Simulation summary

NbKH2Cl8 [P-1]
functional: r²SCAN+rVV10
electron effective mass: 5.90 m_e

NpCa2Rb3S6 [C2/m]
functional: r²SCAN+rVV10
electron effective mass: 4.40 m_e

Be3N2 [Ia-3]
functional: r2SCAN
electron effective mass: 0.38 m_e

PuScBr5 [P2_1/m]
functional: r²SCAN+rVV10
electron effective mass: 5.40 m_e

Cu2Ba2F7 [P-1]
functional: r2SCAN
electron effective mass: 33.00 m_e

C16H16N4O3 [P-1]
functional: r²SCAN+rVV10
electron effective mass: 44.00 m_e

Ti4O3F9 [C2]
functional: r²SCAN+U
electron effective mass: 2.40 m_e

ZnSrPoO5 [C2/c]
functional: r2SCAN
electron effective mass: 0.38 m_e